DFT results

| Crystal | Space group | Method | Result |
|---|---|---|---|
| ZrPdP | Pnma | DFT-r2SCAN | interband ε2 (3 eV) 16; interband ε2 (5 eV) 8.3 |
| VAsO2Br | P2_1/m | r²SCAN+U | electron density of states mass 1.6 m_e; effective density of conduction states at 300 K 5.2e+19 per cm³; distance to the next conduction band of its spin 0.11 eV; hole mass 4.9 m_e; hole density of states mass 3.9 m_e; effective density of valence states at 300 K 1.9e+20 per cm³ |
| Pd4SnSb12 | Im-3 | r²SCAN+rVV10 | interband ε2 (3 eV) 18; interband ε2 (5 eV) 6.2 |
| C8H14N2O5 | Cc | r²SCAN+rVV10 | mean Bader basin volume (C) 6.9 Å³; mean Bader basin volume (H) 5.1 Å³; mean Bader basin volume (O) 17.1 Å³; mean Bader basin volume (N) 14.0 Å³ |
| Cd3BeTe4 | P-43m | r²SCAN+rVV10 | distance to the next valence band 0.00 eV |
| Ba(XeF2)5(AsF6)2 | Fmmm | DFT-HSE06 | calculated band gap 4.62 eV |
| SrY4Al5 | P4/mmm | DFT-r2SCAN | volume 24.6 Å³/atom |
| Hf7N8 | P-1 | DFT-r2SCAN | resistivity times mean free path along worst axis 20.4 ×10⁻¹⁶ Ω m² |